Calculated properties

transition-state theory on rev-vdW-DF2//r2SCAN+rVV10 predicts that the reaction [C3H7O]* + Hf(NMe2)4 → NMe2* + [C3H7O]Hf(NMe2)3 (Hf(NMe2)4 = tetrakis(dimethylamido)hafnium) at a full inhibitor layer of isopropanol (bound by iPrOH → C3H7O* + ½ H2; 3.8 per nm²) on bare Ru(0001) (1.57 nm² cell, gas at 10 Pa) (remark: not checked against measurements; from a constrained structure, not a true saddle; the separated products may be too high; the top may be a constrained point on the way into the layer; with estimated vibrations) has a log10 of the net turnover frequency in s⁻¹ at 150 °C, neglecting competing reactions of -17.3, a log10 of the net turnover frequency in s⁻¹ at 250 °C, neglecting competing reactions of -15.3 and a log10 of the net turnover frequency in s⁻¹ at 350 °C, neglecting competing reactions of -13.9.

transition-state theory on rev-vdW-DF2//r2SCAN+rVV10 predicts that the reaction Mo(NMe2)4 → Mo(NMe2)3* + NMe2* (Mo(NMe2)4 = tetrakis(dimethylamido)molybdenum) on bare Mo(110) (1.12 nm² cell, gas at 10 Pa) (remark: this method missed its lab check on sticking probabilities; a higher saddle may lie on the way; other bonds change too; the adsorbed molecule has a nearly broken bond) has a log10 of the net turnover frequency in s⁻¹ at 150 °C, neglecting competing reactions of 4.2, a log10 of the net turnover frequency in s⁻¹ at 250 °C, neglecting competing reactions of 4.1, a log10 of the net turnover frequency in s⁻¹ at 350 °C, neglecting competing reactions of 4.1 and a log10 of the net turnover frequency in s⁻¹ at 450 °C, neglecting competing reactions of 4.1.

transition-state theory on HSE06-D3(BJ)//r2SCAN+rVV10 gives the reaction O-H* + MoCl5 → O-MoCl4* + HCl at a full inhibitor layer of butanoic acid (bound by nPrCOOH + OH* → C4H7O2* + H2O; 3.4 per nm²) on amorphous SiO$_2$ with 4.1×10¹⁴ OH/cm² (10 Pa gas pressure, 1.45 nm² cell) (remark: not checked against measurements; an unconfirmed saddle; one patch of a glass that a learned potential made; the separated products may be too high; the slab has a lower form; with estimated vibrations) a log10 of the net turnover frequency in s⁻¹ at 250 °C, neglecting competing reactions of -16.7, a log10 of the net turnover frequency in s⁻¹ at 400 °C, neglecting competing reactions of -13.1 and a log10 of the net turnover frequency in s⁻¹ at 550 °C, neglecting competing reactions of -10.8.

transition-state theory on r2SCAN+rVV10 predicts that the reaction C2F3O2* + H2 → CF3COOH + H* at a full inhibitor layer of CF3COOH (bound by CF3COOH + OH* → C2O2F3* + H2O; 3.6 per nm²) on amorphous Al$_2$O$_3$ with 7.2×10¹⁴ OH/cm² (10 Pa gas pressure, 1.11 nm² cell) (remark: this method missed its lab check on layers' densities and losses; one patch of a glass that a learned potential made; the loss may only thin the layer; the slab has a lower form) has a log10 of the net turnover frequency in s⁻¹ at 150 °C, neglecting competing reactions of -19.7, a log10 of the net turnover frequency in s⁻¹ at 250 °C, neglecting competing reactions of -15.4, a log10 of the net turnover frequency in s⁻¹ at 350 °C, neglecting competing reactions of -12.5 and a log10 of the net turnover frequency in s⁻¹ at 450 °C, neglecting competing reactions of -10.4.

transition-state theory on optB88-vdW//r2SCAN+rVV10 predicts that the reaction RuCp2 → C10H9Ru* + H* (by C-H scission; RuCp2 = bis(cyclopentadienyl)ruthenium) on TiN(111) surface with a full O monolayer at bulk-continuation N sites, one in three O present as O-H (10 Pa gas pressure, 0.93 nm² cell) (remark: r2SCAN+rVV10 missed its lab check on sticking probabilities; a structure isn't fully relaxed; the product can fall back, so it assumes a further step that takes 1 s; with estimated vibrations) has a log10 of the net turnover frequency in s⁻¹ at 150 °C, neglecting competing reactions of -29.0, a log10 of the net turnover frequency in s⁻¹ at 250 °C, neglecting competing reactions of -23.4, a log10 of the net turnover frequency in s⁻¹ at 350 °C, neglecting competing reactions of -20.6 and a log10 of the net turnover frequency in s⁻¹ at 450 °C, neglecting competing reactions of -19.5.

transition-state theory on optB88-vdW//r2SCAN+rVV10 predicts that the reaction HfCp(NMe2)3 → C11H22HfN3* + H* (by C-H scission; HfCp(NMe2)3 = (cyclopentadienyl)tris(dimethylamido)hafnium) at a full inhibitor layer of pyrrole (bound by pyrrole → C4H4N* + ½ H2; 4.7 per nm²) on bare W(110) (1.48 nm² cell, gas at 10 Pa) (remark: not checked against measurements; a product has no bond to the surface, and might desorb; assumes that the H is carried off; with estimated vibrations) has a log10 of the net turnover frequency in s⁻¹ at 150 °C, neglecting competing reactions of -14.3, a log10 of the net turnover frequency in s⁻¹ at 250 °C, neglecting competing reactions of -12.9 and a log10 of the net turnover frequency in s⁻¹ at 350 °C, neglecting competing reactions of -11.9.

transition-state theory on optB88-vdW//r2SCAN+rVV10 predicts that the reaction HfCpCl3 → Hf(C5H5)Cl2* + Cl* (HfCpCl3 = trichloro(cyclopentadienyl)hafnium) at a full inhibitor layer of acetylacetone (enol) (bound by Hacac → C5H7O2* + ½ H2; 2.7 per nm²) on bare copper(111) (10 Pa gas pressure, 1.48 nm² cell) (remark: not checked against measurements; a higher saddle may lie on the way; the inhibitors move aside, over an unknown barrier; the product can fall back, so it assumes a further step that takes 1 s; with estimated vibrations) has a log10 of the net turnover frequency in s⁻¹ at 150 °C, neglecting competing reactions of -13.4, a log10 of the net turnover frequency in s⁻¹ at 250 °C, neglecting competing reactions of -13.5 and a log10 of the net turnover frequency in s⁻¹ at 350 °C, neglecting competing reactions of -13.5.

transition-state theory on r2SCAN+rVV10 predicts that the reaction [C6H6N]* + MoO2Cl2 → Cl* + [C6H6N]MoO2Cl at a full inhibitor layer of aniline (bound by aniline + OH* → C6H6N* + H2O; 4.2 per nm²) on amorphous HfO$_2$ with 6.7×10¹⁴ OH/cm² (10 Pa gas pressure, 1.19 nm² cell) (remark: not checked against measurements; an unconfirmed saddle; in the adsorbed product the ligand only bridges to the surface; one patch of a glass that a learned potential made; with estimated vibrations) has a log10 of the net turnover frequency in s⁻¹ at 250 °C, neglecting competing reactions of -4.1, a log10 of the net turnover frequency in s⁻¹ at 400 °C, neglecting competing reactions of -3.7 and a log10 of the net turnover frequency in s⁻¹ at 550 °C, neglecting competing reactions of -3.3.

transition-state theory on r2SCAN+rVV10 predicts that the reaction [C4H11N]* + MoO2Cl2 → [C4H11N]·MoO2Cl2 at a full inhibitor layer of butylamine (bound by BuNH2 → C4H11N*; 1.7 per nm²), less one molecule per cell, on amorphous Si$_3$N$_4$ with 4.3 NH$_2$ and 4.3 NH per 100 Å² of surface (10 Pa gas pressure, 1.16 nm² cell) (remark: not checked against measurements; its edge-sharing tetrahedra may be unusually reactive; one patch of a glass that a learned potential made; the reference layer relaxed to a lower form; the slab has a lower form; with estimated vibrations) has a log10 of the net turnover frequency in s⁻¹ at 250 °C, neglecting competing reactions of -7.0, a log10 of the net turnover frequency in s⁻¹ at 400 °C, neglecting competing reactions of -4.1 and a log10 of the net turnover frequency in s⁻¹ at 550 °C, neglecting competing reactions of -3.3.

transition-state theory on HSE06-D3(BJ)//r2SCAN+rVV10 gives the reaction OH* + AcOH → OAc* + H2O (AcOH = acetic acid) on amorphous WO$_3$ with 4.1 × 10¹⁴ OH/cm² (model of W native oxide) (10 Pa gas pressure, 1.46 nm² cell) (remark: r2SCAN+rVV10 missed its lab check on sticking probabilities; from a constrained structure, not a true saddle; one patch of a glass that a learned potential made; with estimated vibrations) a log10 of the net turnover frequency in s⁻¹ at 150 °C, neglecting competing reactions of -1.5, a log10 of the net turnover frequency in s⁻¹ at 250 °C, neglecting competing reactions of -1.1, a log10 of the net turnover frequency in s⁻¹ at 350 °C, neglecting competing reactions of -0.8 and a log10 of the net turnover frequency in s⁻¹ at 450 °C, neglecting competing reactions of -0.6.

transition-state theory on HSE06-D3(BJ)//r2SCAN+rVV10 gives the reaction [C6H6N]* + MoCl5 → Cl* + [C6H6N]MoCl4 at a full inhibitor layer of aniline (bound by aniline + OH* → C6H6N* + H2O; 2.7 per nm²), less one molecule per cell, on amorphous TiO$_2$ with 4.1×10¹⁴ OH/cm² (10 Pa gas pressure, 1.46 nm² cell) (remark: not checked against measurements; from a constrained structure, not a true saddle; in the adsorbed product the ligand only bridges to the surface; one patch of a glass that a learned potential made; the products lie above the transition state; the separated products may be too high; with estimated vibrations) a log10 of the net turnover frequency in s⁻¹ at 250 °C, neglecting competing reactions of 4.1, a log10 of the net turnover frequency in s⁻¹ at 400 °C, neglecting competing reactions of 4.1 and a log10 of the net turnover frequency in s⁻¹ at 550 °C, neglecting competing reactions of 4.0.